First-principles data

| Compound | Symmetry | Case | Theory | Position of the defect's donor level below E_CBM [eV] | Acceptor energy level EA measured from the top of the valence band [eV] | Trap depth of the deepest defect level, relative to the nearest band edge [eV] | ΔE_form(H_i, q = +1) at the VBM [eV] |
|---|---|---|---|---|---|---|---|
| B₂AsP | P3m1, #156 | Hᵢ center | r2SCAN, against HSE06's band edges | 1.18 | 0.43 | 0.43 | 2.88 |